Simulation summary

[DFT-r2SCAN] La2Pt4Ga3Bi (space group P-4m2, #115): ρλ along the worst axis = 56.7 ×10⁻¹⁶ Ω m²
[DFT-r2SCAN] Ba3Mg (space group P4/mmm, #123): ρλ along the worst axis = 40.8 ×10⁻¹⁶ Ω m², transport spin polarization = -9 %
[DFT-r2SCAN] Sc8Co2Bi (space group C2/m, #12): ρλ along the worst axis = 71.1 ×10⁻¹⁶ Ω m²
[DFT-r2SCAN] MoPt2Si3 (space group Pmc21, #26): ρλ along the worst axis = 50.3 ×10⁻¹⁶ Ω m²
[DFT-r2SCAN] Er2Co2Al (space group Immm, #71): ρλ along the worst axis = 25.3 ×10⁻¹⁶ Ω m²
[DFT-r2SCAN] BaPd2Si (space group Pmmn, #59): ρλ along the worst axis = 157 ×10⁻¹⁶ Ω m²
[DFT-r2SCAN] Pa2H2SeS (space group P-3m1, #164): ρλ along the worst axis = 66.3 ×10⁻¹⁶ Ω m²
[DFT-r2SCAN] Ba2PdPtAu6 (space group C2/m, #12): ρλ along the worst axis = 35.3 ×10⁻¹⁶ Ω m²
[DFT-r2SCAN] Ta4InGeC2 (space group P-6m2, #187): ρλ along the worst axis = 39.5 ×10⁻¹⁶ Ω m²
[DFT-r2SCAN] SrMgAg2 (space group P63/mmc, #194): ρλ along the worst axis = 21.7 ×10⁻¹⁶ Ω m²
[DFT-r2SCAN] Mg17AgZn11 (space group Cm, #8): ρλ along the worst axis = 18.8 ×10⁻¹⁶ Ω m²
[DFT-r2SCAN] SrRh2Zn3 (space group Cmcm, #63): ρλ along the worst axis = 29.4 ×10⁻¹⁶ Ω m²